Calculated properties

- C14H14Cl2Zr (C2/c): r2SCAN+rVV10 mean electron mass 17.00 m_e
- La-Mg-Pd-In compound LaMgPd2In4 (Amm2): r²SCAN shear modulus 29.3 GPa, Young's modulus 78.1 GPa, Poisson ratio 0.33, density 7.74 g/cm³, hydrostatic bulk modulus 77.4 GPa, universal anisotropy index 1.1
- CuCrTiS4 (Ima2): HSE calculated least direct gap 0.29 eV
- lithium tin nitride (Li2SnN2) (P-3m1): r²SCAN nearest neighbours (Li–N) 2.06 Å, nearest neighbours (Sn–N) 2.25 Å
- Ba2PaO3N (Immm): r²SCAN energy of formation -2.92 eV/atom
- zirconium rhodium germanide (Zr2Rh2Ge) (C2/c): r²SCAN interband ε2 (3 eV) 17, interband ε2 (5 eV) 11
- Ho-Au compound HoAu3 (Pmmn): r²SCAN (remark: 4f levels left out) calculated band gap with spin-orbit coupling 0.00 eV
- Ba3Sr3Sb2As4 (P-62m): r2SCAN+rVV10 shifted to the HSE06 gap refractive index at 589 nm (across c) 2.91, refractive index at 589 nm (along c) 6.15